Simulation summary

| Compound | Space group | Method | Remark | Net moment [μB/atom] |
|---|---|---|---|---|
| CaNi₂CuIn₂ | P6/mmm | r2SCAN | - | 0.00 |
| LaSmSb | I4/mmm | r2SCAN | 4f moments left out | 0.42 |
| Sm(OH)₂F | Pm | vdW-DF-cx | 4f moments left out | 0.00 |
| CoMnI4 | P2221 | r²SCAN+U | - | 0.00 |
| Cu2ZrCl6 | C2/m | r2SCAN | - | 0.00 |
| PbPdF₆ | R-3m | r2SCAN | - | 0.00 |
| MgCo2S4 | R-3m | r2SCAN | - | 0.00 |
| Ca2Zn2GeN4 | R-3m | r2SCAN | - | 0.00 |
| WReB | C2/m | r2SCAN | - | 0.00 |
| beta-cristobalite silica | Fd-3m | r²SCAN0 | - | 0.00 |
| LiAc₂TaO₆ | R-3 | r2SCAN | - | 0.00 |
| Gd₂Au₂Sn | P4/mbm | r2SCAN | - | 0.00 |
| YUB8 | Cmmm | r2SCAN | - | 0.00 |
| ScZrSi2 | Pmmn | r2SCAN | - | 0.00 |
| Rb3BiSe3 | P213 | r²SCAN+rVV10 | - | 0.00 |
| Nb₉Ni₄Ge | I4/mcm | r2SCAN | - | 0.00 |